compound	symmetry	system	theory	result
Si1 Ti3	Fm$\bar{3}$m	-	HSE06	formation energy per atom -0.41 eV/atom
Sr2CaLaNi8	R3m	at 12 GPa	r2SCAN	volume change -9.742 %
Co3 Ru1	P4/mmm	on the lattice of FeCo3	MGGAC	magnetization M 1.84 μB per atom
Co1 Ir1 Ru1	P3m1	-	r2SCAN	magnetization M 0.67 μB per atom